{"formula": "B2 ZnMn", "sg": "Pm-3m", "xc": "SCAN+rVV10", "net spin moment [μB per atom]": 1.89}
{"formula": "Ga3Al2P3Sb2", "sg": "R3m", "case": "at the lattice parameters of Ga3Al2P3As2", "xc": "HSE06 hybrid DFT", "computed lowest direct band-gap energy E_dir [eV]": 0.699}
{"formula": "NaPt2S3", "sg": "R-3m", "case": "at the lattice parameters of NaPt2Se3", "xc": "DFT (PBEsol)", "remark": "without LO-TO splitting", "maximum zone-center phonon frequency (no LO-TO splitting) [cm^-1]": 356}
{"formula": "MgHgS2", "sg": "R3m", "xc": "WC", "volume per atom [A^3/atom]": 24.1}